Computed values

Calculations on Ti3PtAu2 in P4/mmm with OFR2 yield an electronic DOS in a window of about ±0.2 eV centered on the Fermi energy of 1.226 states/eV per atom, a spin polarisation near the Fermi level of 28.90 % and a maximum local spin moment of 0.825 μ_B.
Calculations on PbZr in I41/amd, No. 141 with LDA (VWN) yield an electronic DOS in a window of about ±0.2 eV centered on the Fermi energy of 0.711 states/eV per atom and a Fermi velocity averaged over the Fermi surface of 3.714 10⁵ m/s.
Calculations on CuPtRhTi in Pmmm, No. 47 (at p = 1.5 GPa) with DFT-PBEsol yield an electronic DOS in a window of about ±0.2 eV centered on the Fermi energy of 0.210 states/eV per atom and a Fermi velocity averaged over the Fermi surface of 4.048 10⁵ m/s.
Calculations on HfNbTi2Si4 in Pmmm, No. 47 with DFT-r2SCAN yield an electronic DOS in a window of about ±0.2 eV centered on the Fermi energy of 0.522 states/eV per atom.